Simulation summary

| formula | symmetry | case | functional | remark | result | measured |
|---|---|---|---|---|---|---|
| Sn2Ge4SeTe5 | P3m1 | - | LDA | doubtful: it includes the strain energy of another functional's geometry | formation energy -0.2 eV/atom | - |
| Ca₂Cu₂AsSb | No. 187 | +2.4% biaxial strain in the (10-10) plane | r2SCAN+SOC | - | theoretical VBM–CBM gap 0.0 eV | - |
| LaZrPd2 | P4/mmm | - | r2SCAN+SOC | - | DOS near EF (about ±0.2 eV) 0.894 states/eV per atom | - |
| wurtzite CdSe | P63mc | - | PBEsol on HSE06 bands+SOC | - | spherically averaged electron mobility μn (300 K) 705.5 cm²/Vs; electron mobility perpendicular to the c axis at 300 K 696.9 cm²/Vs; 300 K electron mobility along the crystallographic c-axis 722.8 cm²/Vs; electron mobility along the stress direction at 300 K 696.9 cm²/Vs; average electron mobility perpendicular to the stress at 300 K 709.8 cm²/Vs; one-third of the trace of the hole mobility tensor at 300 K 37.94 cm²/Vs | electron mobility 650 cm²/(V s) (300 K, undoped), electron mobility 650 cm²/(V s) (298 K), electron mobility 650 cm²/(V s) (hexagonal (α)), hole mobility 50 cm²/(V s) (300 K) |
| MgMnC2O6 | R-3 | -0.5% biaxial strain in the (10-10) plane | r2SCAN+rVV10 | - | net magnetization 0.5 μB/atom | - |
| SrCaI₄ | No. 10 | - | HSE06+D3 | - | V/N 45 A^3/atom | - |
| manganese disilicide | No. 180 | - | r2SCAN | - | net magnetization 0.3 μB/atom | - |
| tin arsenide | No. 194 | - | r2SCAN | - | V/N 24 A^3/atom | - |